Simulation summary

When As2Fe2K [I4/mmm, #139] is calculated with DFT-LDA, the density of states within about 0.4 eV of the Fermi level is 0.788 states/eV per atom, the spin polarisation near the Fermi level is -56.84 % and the largest spin moment on one atom is 0.923 μB.

We ran GGA-PBEsol on a Te-on-Sb substitution (Te(Sb)) (site 2 of 2) in ordered GaAs0.5Sb0.5 [R3m, #160] (substituted fraction x = 1/8) (remark: doubtful) and found that its density of states within about 0.4 eV of the Fermi level is 0.108 states/eV per atom.

We ran SCAN on CSi5 [P3m1, #156] and found that its density of states within about 0.4 eV of the Fermi level is 0.102 states/eV per atom.

We ran GGA-PBE on a Se-on-P substitution (Se(P)) (site 2 of 4) in Al5As2GaP4 [Cm, #8] (substituted fraction x = 1/12) and found that its density of states within about 0.4 eV of the Fermi level is 0.195 states/eV per atom.

We ran DFT-LDA on AgAlCuNi [F-43m, #216] and found that its density of states within about 0.4 eV of the Fermi level is 0.411 states/eV per atom.

We ran DFT-LDA on ordered W0.8Mo0.2N [Amm2, #38] and found that its density of states within about 0.4 eV of the Fermi level is 0.536 states/eV per atom.

When Co2S6Ta9 [P-62m, #189] is calculated with revPBE, the density of states within about 0.4 eV of the Fermi level is 0.518 states/eV per atom.

We ran GGA-PBEsol on a F-on-O substitution (F(O)) (4-fold site) in O6RuSr2Zr [I4/m, #87] (F doping level: 8.33%) and found that its density of states within about 0.4 eV of the Fermi level is 0.331 states/eV per atom, its spin polarisation near the Fermi level is -65.15 %, its net spin moment of the cell is 2.999 μB and its largest spin moment on one atom is 1.165 μB.

We ran GGA-PBE on a Mo-on-Mn substitution (Mo(Mn)) in L10-ordered GaMn (25% Mo doping, +1.5% biaxial strain in the (001) plane) and found that its density of states within about 0.4 eV of the Fermi level is 0.532 states/eV per atom, its spin polarisation near the Fermi level is -16.45 %, its net spin moment of the cell is 8.992 μB and its largest spin moment on one atom is 2.870 μB.

When θ-NTa is calculated with optB88-vdW, the density of states within about 0.4 eV of the Fermi level is 0.049 states/eV per atom.

We ran GGA-PBE on Hf substituting for Ti in TiCuSb [P63/mmc] (1 in 12) and found that its density of states within about 0.4 eV of the Fermi level is 0.951 states/eV per atom.

When C5NbTa2Ti2 [R3m, #160] is calculated with GGA-PBE, the density of states within about 0.4 eV of the Fermi level is 0.307 states/eV per atom.

When ordered Hf0.125Ti0.875Si [Fmmm, #69] is calculated with r2SCAN meta-GGA, the density of states within about 0.4 eV of the Fermi level is 0.556 states/eV per atom.

When Al2InB3Sb3As3 [Cm] is calculated with r2SCAN+rVV10, the density of states within about 0.4 eV of the Fermi level is 0.083 states/eV per atom.

When ordered Hf0.875Zr0.125C [P4/mmm, #123] is calculated with PW91, the density of states within about 0.4 eV of the Fermi level is 0.135 states/eV per atom.

When Cd3AgZn4 [Im-3m] is calculated with vdW-DF2, the density of states within about 0.4 eV of the Fermi level is 0.286 states/eV per atom.

We ran r2SCAN meta-GGA on GeNi2Pd2Si3 [Pm, #6] and found that its density of states within about 0.4 eV of the Fermi level is 0.273 states/eV per atom.

When V2InB2 [Cmmm] is calculated with GGA-PBE, the density of states within about 0.4 eV of the Fermi level is 0.828 states/eV per atom.

When C2N2Nb3Ta5 [Pm, #6] is calculated with r2SCAN meta-GGA, the density of states within about 0.4 eV of the Fermi level is 0.375 states/eV per atom and the energy of mixing from Nb4CN and Ta4CN in the P21/m structure is -6.258 meV/atom.

When a Pb-on-Pt substitution (Pb(Pt)) in L12 Fe3Pt [Pm-3m, #221] (substituted fraction x = 1/8) is calculated with GGA-PBEsol, the density of states within about 0.4 eV of the Fermi level is 1.070 states/eV per atom, the net spin moment of the cell is 63.67 μB and the largest spin moment on one atom is 2.588 μB.

When Al9Nb2TaTi4 [Pmmm, #47] is calculated with r2SCAN+rVV10, the density of states within about 0.4 eV of the Fermi level is 0.547 states/eV per atom.

When AgPt2Zn [Pmmm, #47] (+1% biaxial strain in the (100) plane, {100} in the parent tetragonal cell) is calculated with r2SCAN meta-GGA, the density of states within about 0.4 eV of the Fermi level is 0.337 states/eV per atom.

We ran r2SCAN meta-GGA on Al3Pt2 [P-3m1, #164] and found that its density of states within about 0.4 eV of the Fermi level is 0.175 states/eV per atom.

We ran LAK on an In-on-W substitution (In(W)) in NbS2Te2W [P-6m2, #187] (substituted fraction x = 1/4) and found that its density of states within about 0.4 eV of the Fermi level is 0.615 states/eV per atom.

When a Co-on-Pd substitution (Co(Pd)) in cubic PdSe2 (Co doping level: 12.5%) is calculated with r2SCAN meta-GGA, the density of states within about 0.4 eV of the Fermi level is 0.572 states/eV per atom.

We ran DFT-LDA on VTaC2 [R-3m] and found that its density of states within about 0.4 eV of the Fermi level is 0.410 states/eV per atom.

When C5HfNb2Ta2 [Cm, #8] is calculated with revPBE, the density of states within about 0.4 eV of the Fermi level is 0.296 states/eV per atom.

We ran r2SCAN meta-GGA on a neutral Nb antisite on the W site (Nb(W)) (site 2 of 2) in Nb2Se5Te3W2 [P3m1, #156] (36 atoms per supercell) (remark: doubtful) and found that its density of states within about 0.4 eV of the Fermi level is 0.501 states/eV per atom.

We ran GGA-PBEsol on a neutral Si self-interstitial (Si(i)) in PdPtSi2 [P21/m, #11] (32 atoms per supercell) and found that its density of states within about 0.4 eV of the Fermi level is 0.309 states/eV per atom.

We ran r2SCAN meta-GGA on a neutral Sn antisite on the Ti site (Sn(Ti)) (site 2 of 3) in N6SnTi5 [C2/m, #12] (24 atoms per supercell) and found that its density of states within about 0.4 eV of the Fermi level is 0.431 states/eV per atom.

We ran DFT-LDA on a neutral Mn antisite on the Sb site (Mn(Sb)) in CuMnSb [I-4m2, #119] (24 atoms per supercell) and found that its density of states within about 0.4 eV of the Fermi level is 0.428 states/eV per atom, its spin polarisation near the Fermi level is -15.03 %, its net spin moment of the cell is 4.525 μB and its largest spin moment on one atom is 4.234 μB.

We ran vdW-DF on the neutral H interstitial (H(i)) in NbS3SeW [P3m1, #156] (24 atoms per supercell) and found that its density of states within about 0.4 eV of the Fermi level is 0.287 states/eV per atom.